Computed values

DFT-r2SCAN run on Co2Al3 (P-3m1, No. 164) finished: cell length a = 3.987 Å, unit-cell parameter c = 4.835 Å, volumetric mass density = 4.959 g/cm3, ⟨d_NN⟩ = 2.402 Å
r²SCAN+rVV10 run on Al3PSeS2 (Cm, No. 8) finished: m_e* = 0.43 mₑ
PBEsol+DMFT run on Hf2CrMn (Fm-3m), -2% uniaxial strain along [111] finished: largest lasting magnetic moment of any d shell in the paramagnetic regime = 1.803 μB, instantaneous d-shell moment (maximum over sites) = 2.544 μB, quasiparticle mass enhancement 1/Z = 2.589
SCAN run on AgAlGeO4 (I-4, No. 82), -2.4% biaxial strain in the (001) plane finished: hole eff. mass (directional harmonic avg.) = 3.240 mₑ
DFT-HSE06 run on Al2CuInO5 (P3m1, No. 156), on the lattice of Sc2CuInO5 (remark: doubtful: the k-mesh, or the interpolation on it, may be too coarse) finished: net magnetic moment μ = 0.0 μB per atom
rVV10 run on C8O4Te2 (Pnnm), +2% biaxial strain in the (001) plane (remark: without LO-TO splitting) finished: highest Γ-point phonon frequency = 1734 1/cm
PET-MAD-S 1.6 (machine-learned potential) run on ZnNbF6 (Fm-3m, No. 225) finished: B_0 = 88 GPa
DFT-r2SCAN run on GaAl3PSb3 (R3m, No. 160) finished: average volume per atom = 27 Å^3/atom
DFT-r2SCAN run on NbZr2TiN2 (Amm2), on the lattice of HfZr2TiN2 finished: ⟨d_NN⟩ = 2.180 Å, mean bond length between the Nb site and its 3 nearest neighbours = 2.225 Å
AM05 run on permingeatite (Cu3SbSe4) finished: DOS near E_F (about ±0.2 eV) = 0.390 states/eV per atom
HSE06+D3(BJ) run on C6H6INO (P2_1, No. 4) finished: average volume per atom = 11 Å^3/atom
WC run on Co3GaAl2 (P4/mmm, No. 123) finished: DOS near E_F (about ±0.4 eV) = 0.546 states/eV per atom